DFT results

Calculations on Cuᵢ× in tetragonal beryllium mercury zinc telluride BeHgZn₂Te₄ (space group I4̄) (cell size N_atoms = 32) with OFR2 yield a computed largest E<sub>g</sub> near the Fermi energy of 0.890 eV and a computed HOMO-LUMO energy gap ΔE<sub>HL</sub> of 0.000 eV.
With GW (G0W0@r2SCAN), we obtain for strontium scandium rhodium oxide (Sr<sub>3</sub>ScRhO<sub>6</sub>) (space group R-3c, no. 167) a computed largest E<sub>g</sub> near the Fermi energy of 4.263 eV and a computed HOMO-LUMO energy gap ΔE<sub>HL</sub> of 4.263 eV.
With r2SCAN+D3(BJ)-ATM, we obtain for neutral Vac<sub>N</sub> (site 1 of 3) in yttrium scandium nitride (YScN<sub>2</sub>) (space group C2, no. 5) (36-site supercell) a computed largest E<sub>g</sub> near the Fermi energy of 0.456 eV and a computed HOMO-LUMO energy gap ΔE<sub>HL</sub> of 0.000 eV.
With rev-vdW-DF2, we obtain for Zn<sub>Ge</sub> in GeSb<sub>2</sub>Te<sub>4</sub> (space group R3m, no. 160) (on 1 of 4 sublattice sites) a computed largest E<sub>g</sub> near the Fermi energy of 0.425 eV and a computed HOMO-LUMO energy gap ΔE<sub>HL</sub> of 0.425 eV.
Calculations on lithium vanadium oxide (LiV<sub>3</sub>O<sub>8</sub>) (space group P2<sub>1</sub>/m, no. 11) with HSE12 yield a computed largest E<sub>g</sub> near the Fermi energy of 3.442 eV and a computed HOMO-LUMO energy gap ΔE<sub>HL</sub> of 3.442 eV.
With AK13, we obtain for Bi substituting for Te (next to 1 Cd and 3 Mg) in Mg3Cd3S4Te2 (space group P3m1) (1 in 8) (remark: doubtful: the moment doesn't fit the electron count, so bands are partly filled on this k-mesh) a computed largest E<sub>g</sub> near the Fermi energy of 0.817 eV and a computed HOMO-LUMO energy gap ΔE<sub>HL</sub> of 0.000 eV.
Calculations on neutral Ga<sub>Al</sub> in magnesium gallium aluminum nitride (Mg<sub>3</sub>GaAlN<sub>4</sub>) (space group Cc, no. 9) (36-site supercell) with r2SCAN0 yield a computed largest E<sub>g</sub> near the Fermi energy of 4.304 eV and a computed HOMO-LUMO energy gap ΔE<sub>HL</sub> of 4.304 eV.
Calculations on Se<sub>As</sub> in ordered In<sub>0.2</sub>Ga<sub>0.8</sub>P<sub>0.6</sub>As<sub>0.4</sub> (space group I-4m2, no. 119) (on 1 of 6 sublattice sites) with r2SCAN+rVV10 yield a computed largest E<sub>g</sub> near the Fermi energy of 1.252 eV and a computed HOMO-LUMO energy gap ΔE<sub>HL</sub> of 0.000 eV.
With HSE, we obtain for neutral Vac<sub>Pd</sub> in potassium sodium palladium sulfide (KNaPdS<sub>2</sub>) (space group Cmc2<sub>1</sub>, no. 36) (50-site supercell) (remark: doubtful) a computed largest E<sub>g</sub> near the Fermi energy of 1.677 eV and a total spin moment m<sub>s</sub> of the cell of 2 μ_B.
Calculations on Ge<sub>Ga</sub> (site 2 of 2) in Ga<sub>3</sub>Al<sub>2</sub>B<sub>3</sub>P<sub>8</sub> (space group P222, no. 16) (on 1 of 6 sublattice sites) with HSE03 yield a computed largest E<sub>g</sub> near the Fermi energy of 1.168 eV and a computed HOMO-LUMO energy gap ΔE<sub>HL</sub> of 0.000 eV.
With r²SCAN, we obtain for Se<sub>N</sub> (6-fold site) in calcium titanium nitride (CaTiN<sub>2</sub>) (space group Pmmn, no. 59) (on 1 of 16 sublattice sites) a computed largest E<sub>g</sub> near the Fermi energy of 1.014 eV and a computed HOMO-LUMO energy gap ΔE<sub>HL</sub> of 0.000 eV.
Calculations on SrRuIrO6 (space group P312) with SCAN+rVV10 (remark: doubtful) yield a computed largest E<sub>g</sub> near the Fermi energy of 0.465 eV and a computed HOMO-LUMO energy gap ΔE<sub>HL</sub> of 0.465 eV.